## amorphous HfO2 with 6.7 OH/nm², tetraisopropoxohafnium adsorbed on a full inhibitor layer of aniline (bound by aniline + OH* → C6H6N* + H2O; 4.2 per nm²), 1.19 nm² cell
rev-vdW-DF2//r²SCAN+rVV10 results
remark: not checked against measurements; crowded by its periodic images; one patch of a glass that a learned potential made
energy change on adsorption of the intact molecule (negative if bound): -0.88 eV

## amorphous Al2O3 with 7.2 OH/nm², tetrakis(dimethylamido)molybdenum adsorbed on a full inhibitor layer of acetic acid (bound by AcOH + OH* → C2H3O2* + H2O; 5.4 per nm²), 1.11 nm² cell
optB88-vdW//r²SCAN+rVV10 results
remark: not checked against measurements; one patch of a glass that a learned potential made; the reference layer relaxed to a lower form; the slab has a lower form
energy change on adsorption of the intact molecule (negative if bound): -0.83 eV

## bare Ru(0001) surface, reaction HfCp(NMe2)3 → C11H22HfN3* + H* (by C-H scission; HfCp(NMe2)3 = (cyclopentadienyl)tris(dimethylamido)hafnium) at a full inhibitor layer of butyltrihydroxysilane (bound by Si(nBu)(OH)3 → SiC4H11O3* + ½ H2; 5.1 per nm²), less one molecule per cell,, 1.57 nm² cell
r²SCAN+rVV10 results
remark: not checked against measurements; a higher saddle may lie on the way; an unconfirmed saddle; the reference layer relaxed to a lower form
energy of the transition state with respect to the separated reactants: 1.86 eV
E_TS − E_IS, with the adsorbed state as initial state (IS): 2.59 eV
shift of the transition-state energy by the inhibitor, inhibited less uninhibited surface, each at its best site: 4.91 eV

## bare W(110) surface, reaction C8H17S* + H2O → OctSH + OH* at a full inhibitor layer of 1-octanethiol (bound by OctSH → C8H17S* + ½ H2; 6.1 per nm²), 1.48 nm² cell
r²SCAN+rVV10 results
remark: this method missed its lab check on layers' densities and losses; a higher saddle may lie on the way
energy of the transition state with respect to the separated reactants: 1.17 eV

## Ge(100)-(2×1):H with one H per dimer atom, reaction PH2(tBu) → PH(tBu)* + H* (PH2(tBu) = (tert-butyl)phosphine), 1.28 nm² cell
rev-vdW-DF2//r²SCAN+rVV10 results
remark: not checked against measurements
ΔE_rxn (separated reactants → adsorbed products): -0.31 eV

## bare Mo(110) surface, reaction [C6H5N]H* + AlCl3 → [C6H5N]AlCl2* + HCl at a full inhibitor layer of aniline (bound by aniline → C6H6N* + ½ H2; 2.6 per nm²), 1.54 nm² cell
r²SCAN+rVV10 results
remark: not checked against measurements
reaction energy between isolated reactants and isolated products: 0.72 eV

## bare cubic-phase TaN(100) with a distortion, reaction Ru(EtCp)(dmpd) → Ru(EtCp)* + dmpd* (Ru(EtCp)(dmpd) = (2,4-dimethylpentadienyl)(ethylcyclopentadienyl)ruthenium), 1.54 nm² cell
RPBE//r²SCAN+rVV10 results
remark: r2SCAN+rVV10 missed its lab check on barriers; a higher saddle may lie on the way; a structure isn't fully relaxed; an unconfirmed saddle; its electronic state is in doubt; the ideal slab's distortion is peculiar to this cell
energy of the transition state with respect to the separated reactants: 1.08 eV

## 4H-SiC(0001):H (one Si–H bond per topmost Si), reaction Mo(PhEt)2 → Mo(PhEt)* + PhEt (Mo(PhEt)2 = bis(ethylbenzene)molybdenum), 0.98 nm² cell
HSE06-D3(BJ)//r²SCAN+rVV10 results
remark: not checked against measurements; a structure isn't fully relaxed; on the hexagonally stacked one of this polytype's two terraces
reaction energy between isolated reactants and isolated products: 0.11 eV